1. low-density a-InGaZnO4 model with ρ = 5.24 g·cm⁻³, O atom (neighbours Ga at 1.81 Å (which has 4 O), Zn at 1.99 Å (4 O), Zn at 2.05 Å (4 O), Zn at 2.06 Å (3 O); 2.8 Å from the defect) at an O vacancy holding one H (charge +1; as H on metal; the missing O was bonded to 1 Ga and 2 Zn; nearest metals Ga at 1.9 Å, Zn at 2.1 Å, Zn at 2.2 Å, Zn at 3.0 Å and Ga at 3.0 Å): HSE06 on r2SCAN geometries (remark: such values missed their lab check; a learned potential made the glass; includes a lasting rearrangement of the glass) quadrupole coupling C_Q of ¹⁷O -2.84 MHz, field-gradient asymmetry η 0.79
2. non-crystalline In2O3, O atom (bonded to 3 In at 2.11 to 2.13 Å), defect-free, melt-quenched sample 3: LAK on r2SCAN geometries (remark: such values missed their lab check; a learned potential made the glass) quadrupole coupling C_Q of ¹⁷O 2.39 MHz
3. amorphous multicomponent oxide with In, Ga and Zn cations in a mole ratio of 1:1:2, O atom (bonded to 2 In and 2 Zn at 1.96 to 2.29 Å), defect-free, melt-quenched sample 5: r²SCAN (remark: such values missed their lab check; a learned potential made the glass) quadrupole coupling C_Q of ¹⁷O 1.36 MHz, field-gradient asymmetry η 0.83
4. a-In-Zn-O (cation ratio In:Zn = 1:2), O atom (bonded to 4 In at 2.11 to 2.32 Å), defect-free, melt-quenched sample 1: r2SCAN with semicore states (remark: such values missed their lab check; a learned potential made the glass) quadrupole coupling C_Q of ¹⁷O -2.00 MHz
5. a-In-Zn-O (cation ratio In:Zn = 1:3), O atom (bonded to 1 In and 3 Zn; 2.67 Å from the defect) at an O vacancy holding one H (charge +1; as H on metal; the missing O was bonded to 2 In and 2 Zn; nearest metals Zn at 1.8 Å, Zn at 2.3 Å, In at 2.5 Å, In at 2.6 Å and Zn at 2.8 Å): HSE06 on r2SCAN geometries (remark: such values missed their lab check; a learned potential made the glass; the sign means little, as η is near 1) quadrupole coupling C_Q of ¹⁷O -2.29 MHz
6. a-In-Ga-O (cation ratio In:Ga = 3:1), O atom (bonded to 2 In and 1 Ga; 3.79 Å from the defect) at interstitial H (charge +1; as a hydroxyl; nearest metals Ga at 2.4 Å, In at 2.5 Å, Ga at 2.5 Å, In at 2.5 Å and In at 2.6 Å): HSE06 on r2SCAN geometries (remark: such values missed their lab check; a learned potential made the glass; the structure isn't a minimum in HSE06) quadrupole coupling C_Q of ¹⁷O 5.92 MHz
7. amorphous multicomponent oxide with In, Ga and Zn cations in a mole ratio of 2:1:2, O atom (bonded to 4 In at 2.08 to 2.46 Å), defect-free, melt-quenched sample 1: r²SCAN (remark: such values missed their lab check; a learned potential made the glass) quadrupole coupling C_Q of ¹⁷O -3.32 MHz, field-gradient asymmetry η 0.88
8. amorphous In-Ga-Zn oxide (In:Ga:Zn = 1:1:4), O atom (bonded to 1 In and 3 Zn at 1.96 to 2.16 Å), defect-free, quenched sample 4: r²SCAN (remark: such values missed their lab check; a learned potential made the glass) quadrupole coupling C_Q of ¹⁷O -2.22 MHz, field-gradient asymmetry η 0.55
9. amorphous Ga2O3, O atom (bonded to 3 Ga; 2.77 Å from the defect) (the higher in coupling of 2 such) at an O vacancy holding one H (charge +1; as H on metal; the missing O was bonded to 4 Ga; nearest metals Ga at 1.8 Å, Ga at 2.1 Å, Ga at 2.2 Å, Ga at 2.3 Å and Ga at 3.4 Å): HSE06 on r2SCAN geometries (remark: such values missed their lab check; a learned potential made the glass) quadrupole coupling C_Q of ¹⁷O 5.63 MHz
10. amorphous multicomponent oxide with In, Ga and Zn cations in a mole ratio of 2:1:1, O atom (neighbours Zn at 1.87 Å (which has 4 O), In at 2.16 Å (6 O), In at 2.25 Å (5 O), In at 2.26 Å (5 O); 2.75 Å from the defect) at an O vacancy (charge +2; the missing O was bonded to 3 In and 1 Zn; nearest metals In at 2.2 Å, In at 2.2 Å, In at 2.4 Å, Zn at 2.9 Å and In at 3.6 Å): r²SCAN (remark: such values missed their lab check; a learned potential made the glass; includes a lasting rearrangement of the glass) quadrupole coupling C_Q of ¹⁷O 0.41 MHz, field-gradient asymmetry η 0.64